First-principles data

* amorphous In-Ga-Zn oxide (In:Ga:Zn = 3:2:1), In atom (with a share of the trapped electrons; neighbours O at 2.17, 2.19, 2.19 and 2.36 Å; nearest metal In at 2.88 Å; 2.01 Å from the defect) at an O vacancy holding one H (charge -1; as H on metal; the missing O was bonded to 3 In; nearest metals In at 1.9 Å, In at 2.0 Å, In at 2.4 Å, In at 3.0 Å and Ga at 3.5 Å): DFT (r2SCAN) (remark: not checked against measurements; a learned potential made the glass; metals trap two of the electrons, and in HSE06 such forms are almost never as stable as charge +1; without the cell's charged background, about 0.2 eV higher per unit of positive charge; with the core hole its sign may differ) initial-state In 1s core-level binding energy shift relative to the In average in the defect-free film 0.36 eV, initial-state In 1s core-level shift (CLS) from the same atom's binding energy in the pristine structure 0.52 eV
* reaction Rh(acac)(cod)* → Rh(CH3C(O)CHC(CH2)O)(cod)* + H* on Rh(211) precovered with 5.6 Al per nm², 1.78 nm² cell, acac: acetylacetonate, cod: 1,5-cyclooctadiene: r2SCAN+rVV10//rev-vdW-DF2 (remark: the same calculation in rev-vdW-DF2 missed its lab check on clean surfaces' barriers; the slab's lower magnetic state isn't used) apparent activation energy relative to the gas-phase reactant -3.19 eV
* layered hexagonal (held flat) BeO, stress-free: r2SCAN+rVV10 V/N_cation 16.20 Å^3, c/a lattice parameter ratio 1.935
* freestanding graphene, one impact of a neutral 25 eV Xe atom, incident along the normal, aimed at a point 0.1 Å from the highest C atom, on a line that passes 0.10 Å from C at the top and 1.36 Å from C at the top, slab at 0 K, at the moment of the greatest force on the projectile: r2SCAN+rVV10 on r2SCAN geometries (remark: not checked against measurements; one trajectory, not a mean) relative potential energy (reference: substrate at rest, projectile far from the surface) 8.77 eV
* pristine Mo(110), band of the up-and-down vibration of H bonded to three Mo (mixed with the in-plane vibration of H bonded to three Mo; one mode per cell) at the reacting site after the step NH2* → NH* + H* (earlier: NH2 is adsorbed alone), cell area 1.1 nm²: r2SCAN+rVV10 (remark: such values missed their lab check in r2SCAN+rVV10; the product may have lower forms) harmonic vibrational wavenumber ν̃ 1217 cm^-1, ν̃_harm with H replaced by ²H 861 cm^-1
* Ru diffusion along the Ir Σ5(001) twist GB (fcc): DFT (r2SCAN) (remark: this method missed its lab check; not relaxed in its magnetic state) ΔE_seg (reference: most stable solute site in bulk Ir, negative = segregation favored) -0.05 eV
* tungsten monocarbide (WC) (No. 187), Ar at a vacancy trap on the W sublattice, Ar surrounded by 6 C and 7 W, including the cost of creating the vacancy, relative to gas-phase Ar and pure elemental W: r2SCAN+rVV10 on rescaled r2SCAN geometries (remark: not checked against measurements) E_sol (no ZPE) 13.93 eV, E_sol incl. r2SCAN ZPE 13.98 eV
* monoclinic HfO2(-111), starting from the bare surface, with 2 Cl put in place of O at 1.5 per nm², recoil ejection of HfCl from the surface, outward-normal kick to the whole HfCl group incl. shared ligands, 6 Hf-O, 1 Hf-Cl and 1 Cl-Hf bonds to the surface, Hf 2.49 Å below the highest atom, 1.31 nm² cell, 0 K: PBEsol on r2SCAN geometries (remark: not checked against measurements) unrelaxed removal energy of neutral HfCl (all atoms fixed) 21.46 eV
* the aqueous cleavage of the Si-Si bond of SiH2-SiH2 in the ring SiH2(SiH2)4 (a cluster model of amorphous silicon) by water, 3 further explicit waters, in pure water, direct path with no adduct: ωB97M-V/C-PCM//B3LYP-D4 (remark: this method missed its lab check) relative Gibbs energy of the pre-reactive complex (25 °C, separated reactants as zero) 23.8 kJ/mol, Gibbs free energy of TS1 relative to the separated reactants (Si-O formation, Si-Si cleavage, 2 H transfers) at 25 °C 128.0 kJ/mol, Gibbs free energy of the intermediate (bond cleaved, new group on the central atom) relative to the separated reactants at 25 °C 113.6 kJ/mol, G(TS2, 2 H transfers) − G(separated reactants) at 25 °C 113.9 kJ/mol, ΔGPC relative to isolated reactants (T = 25 °C) -50.2 kJ/mol
* zinc-blende AlP (F-43m), interstitial H, charge -1, no free-carrier scattering, 1e20 defects/cm³: PBEsol (partly with r2SCAN force constants) + T-matrix and Boltzmann transport (remark: the same calculation in r2SCAN missed its lab check on dopants that give free carriers; the defect's scattering is probably a little low; rough, as an atom is too loosely held to be harmonic) mean defect-induced phonon scattering rate at 1 THz 130 ns⁻¹, mean defect-induced phonon scattering rate at 1.5 THz 28 ns⁻¹, mean defect-induced phonon scattering rate at 2 THz 17 ns⁻¹, mean defect-induced phonon scattering rate at 3 THz 43 ns⁻¹, mean defect-induced phonon scattering rate at 4 THz 77 ns⁻¹, mean defect-induced phonon scattering rate at 6 THz 32 ns⁻¹
* reaction Mo(C6H6)* → Mo(cyclo[CCHCHCHCHCH])* + H* on Mo/Si-terminated tetragonal MoSi2(110): optB88-vdW//rev-vdW-DF2 (remark: this method puts whole depositions too far uphill) energy change of the surface reaction, each species adsorbed on its own 0.53 eV
* wurtzite GaN (P63mc), In on Ga's site next to Mn on Ga's site, charge +1, spin 3/2, about C1 symmetry, nucleus: Ga with 4 N at 1.93 to 2.00 Å, 3.15 Å from the atom with the most spin: PBEsol on HSE06 geometries (remark: the isotropic part lacks core polarization) isotropic hf interaction constant a of ⁶⁹Ga 23.0 MHz, dipolar hyperfine coupling T(⁶⁹Ga) (A∥ = A_iso + 2T) 1.42 MHz
* cubic gallium monophosphide, P-on-Ga antisite, N↑ − N↓ equivalent to 0 μB at q = +2 and 1 μB at q = +1: DD-r2SCAN (remark: other motions may carry the capture; such barriers missed their lab check, and real ones can be far lower) Marcus activation energy for electron capture by the defect in charge state +2 0.45 eV
* ZnTe (F-43m) with Cl on 6.25% of the Te sites (1.1×10²¹ cm⁻³), periodic array of neutral dopants, at the undoped r2SCAN+rVV10 lattice, no spin-orbit coupling: DFT (r2SCAN) (remark: the same calculation in HSE06 missed its lab check; the sampled k-points may miss some valleys) optical bandgap increase of the undoped host with as many excess electrons in a homogeneous neutralizing background 0.759 eV, optical effective mass of the undoped host with the same number of electrons added in a jellium background 0.282 m_0, unscreened plasma energy ħω_p of the undoped host at the same electron density in jellium 2.33 eV
* non-crystalline Ga-Zn oxide of metal composition Ga:Zn = 1:2, O atom (bonded to 2 Ga and 2 Zn; 3.64 Å from the defect) at an O vacancy (charge 0; the missing O was bonded to 1 Ga and 3 Zn; nearest metals Ga at 1.4 Å, Zn at 1.6 Å, Zn at 2.2 Å, Zn at 2.3 Å and Zn at 3.2 Å): HSE06 on r2SCAN geometries (remark: such values missed their lab check; a learned potential made the glass) ¹⁷O C_Q 1.92 MHz
* H interstitial in amorphous In-Zn-O (In:Zn = 1:2), average of all samples: DD-PBE0 + transition-state theory with r2SCAN prefactors (remark: a learned potential made the glass; the activation energy is too high, to judge by measurements) log10 diffusion coefficient (cm²/s) of the defect with charge +1 at T = 100 °C -17.1, log10 diffusion coefficient (cm²/s) of the defect with charge +1 at T = 200 °C -13.7, log10 diffusion coefficient (cm²/s) of the defect with charge +1 at T = 300 °C -11.5, log10 diffusion coefficient (cm²/s) of the defect with charge +1 at T = 400 °C -10.0